First-principles data

Calculations on VO2(B) with r²SCAN+U+rVV10 yield a net magnetic moment of 0.33 μB/atom.